crystal	symmetry	system	functional	result
CoPdZn2N	P4/mmm	-	PBEsol	D(E) averaged from about 0.2 eV below to about 0.2 eV above EF 0.557 states/eV per atom; shear modulus (VRH average) 42.63 GPa; Hill Young's modulus EH 117.7 GPa; elastic constant C11 196.7 GPa; elastic constant C12 107.3 GPa; elastic constant C13 136.3 GPa
In2GaN2As	P3m1	-	HSE06	D(E) averaged from about 0.2 eV below to about 0.2 eV above EF 0.066 states/eV per atom
La3ScS4	Cmmm	on the lattice of La3YS4	PBEsol	D(E) averaged from about 0.2 eV below to about 0.2 eV above EF 0.558 states/eV per atom
HfTiSe2Te2	P-3m1	+1.5% uniaxial strain along [11-20], other dimensions held	BEEF-vdW	D(E) averaged from about 0.2 eV below to about 0.2 eV above EF 0.485 states/eV per atom; energy difference ΔE with respect to the unstrained lattice 1.191 meV per atom; uniaxial stress (tension positive) 1.140 GPa
TiSTe	P-6m2	on the lattice of MoSTe	r2SCAN+D3(BJ)	D(E) averaged from about 0.2 eV below to about 0.2 eV above EF 0.896 states/eV per atom
La3FeBi	R3m	-1% biaxial strain in the (0001) plane	PBEsol	D(E) averaged from about 0.2 eV below to about 0.2 eV above EF 0.862 states/eV per atom; energy difference ΔE with respect to the unstrained lattice 2.064 meV per atom; mean in-plane stress (negative in compression) -1.193 GPa
Sn2Ge3C	Cm	-	r2SCAN+SOC	D(E) averaged from about 0.2 eV below to about 0.2 eV above EF 0.045 states/eV per atom
Bi2O2Te	I4/mmm	+1.6% biaxial strain in the (110) plane	PBEsol	D(E) averaged from about 0.2 eV below to about 0.2 eV above EF 0.067 states/eV per atom; energy difference ΔE with respect to the unstrained lattice 4.656 meV per atom; mean in-plane stress (negative in compression) 2.263 GPa